amorphous InGaZnO4 with 6.9 OH groups/nm², surface Ga atom (bonded to 3 O, and to O of the adsorbate; 1.0 Å below the adsorbate-free surface's top heavy atom) beside adsorbed atomic O, coverage = 0.86/nm2
functional: HSE06 ΔSCF on r2SCAN+rVV10 geometries
remark: its lab check passed, but had no case like this; one small patch, and a learned potential made the glass; the surface is metastable, as it has a lower form; a bond of the surface opens
Ga 2p3/2 binding energy shift relative to the substrate peak: 0.45 eV

Mo [Im-3m], Ge on Mo's site at the 1/2⟨111⟩ screw dislocation, Burgers vector 1/2⟨111⟩, line along ⟨111⟩, one defect per 8.1 Å of line
functional: DFT (PBEsol)
Ge nearest-neighbour distance in bulk: 2.73 Å
Löwdin charge of Ge in the bulk: -0.48 e

monoclinic hafnium dioxide [#14], point defect N_i, charge -1, on the O site with 3 Hf at 2.04 to 2.14 Å, atom: O with 1 N at 1.51 Å and 3 Hf at 2.20 to 2.30 Å, 1.5 Å from the defect
functional: r2SCAN meta-GGA
ground-state q_Bader(O): -0.92 e
O Bader charge variation ΔQ with respect to the perfect lattice: 0.37 e

Be2CaGe2 [#129], DFT-r2SCAN optimised crystal structure
functional: HSE06 + Boltzmann transport with a constant mean free path
remark: the same calculation in r2SCAN missed its lab check; so anisotropic that a polycrystal's value can lie far from the mean
ordinary RH at 295 K (H ∥ a, low-field limit, negative if electron-like): 6.46 ×10⁻¹⁰ m³/C
weak-field ordinary Hall constant at 295 K for a c-axis field (positive if hole-like): 2.12 ×10⁻¹⁰ m³/C
direction-averaged ordinary low-field Hall coefficient RH at 295 K (negative for electrons): 5.01 ×10⁻¹⁰ m³/C

gas-phase dissociation LaCl2(OiPr) → LaCl2 + OiPr
functional: PBE0-D3(BJ)//ωB97X-D3(BJ)
remark: not checked against measurements
bond dissociation energy at 0 K: 4.86 eV

quartz (silicon dioxide) [#154], nearest-neighbor F_O–H_i pair, charge -1, spin 1/2, about C1 symmetry, nucleus: F with 1 Si at 1.68 Å, part of the defect, 2.79 Å from the atom with the most spin
functional: PBEsol on HSE06 geometries
remark: this charge is never the stable one; in a test radical the isotropic part was over 25% off the all-electron value
¹⁹F isotropic hyperfine interaction A_iso: 28.1 MHz
b(¹⁹F) in A∥ = a + 2b: 58.5 MHz

β-Si3N4(0001) surface with 6.0 NH2 groups and 6.0 NH groups per nm², etch step (*N)2(*NH)Si(SH) + HF(g) + H2O(g) → (*N)2(*NH)SiF + H2O(g) + H2S(g) (HF replacing SH, with H2O as the proton's relay), 1.50 nm² supercell
functional: HSE06-D3(BJ)//r2SCAN+rVV10
position of the slab's lowest empty electronic level after the step and loss of any gaseous product (vacuum level set to zero): -0.74 eV

titanium monocarbide [#225], Si diffusion by exchange with a vacancy, C-site substitutional–vacancy pair, vacancy also on the C site
functional: PBEsol on r2SCAN geometries
remark: not checked against measurements; activation energies built on it missed their lab check
activation energy for migration in three dimensions: 2.18 eV
highest saddle-point energy for solute jumps, relative to the most stable solute–vacancy pair: 1.50 eV